Simulation summary

cleavage of the Si–Si bond in the Si cluster model Si(SiH3)2F-SiH3 by aqueous HF2⁻, 3 added explicit waters, c(etchant) = 1 mol/L, along the associative path by ωB97M-V/SMD//B3LYP-D4 (remark: this method missed its lab check; no saddle was found, so a constrained structure stands in for it) => electronic energy change from the separated reactants to the first transition state (forming the Si-F bond) -13.2 kJ/mol
amorphous Si3N4, surface groups: 4.3 NH2/nm² + 4.3 NH/nm², reaction N-H* + Si3H8 → N-SiH2(SiH3)* + SiH4, simulation cell cross-section 1.16 nm² by ωB97M-V//r²SCAN+rVV10 (remark: r2SCAN+rVV10 missed its lab check on barriers; its edge-sharing tetrahedra may be unusually reactive; one patch of a glass that a learned potential made; other bonds change too; the saddle may be that of another motion; the slab has a lower form) => reaction barrier from the adsorbed state 1.27 eV, apparent barrier (transition state vs. separated reactants) 0.56 eV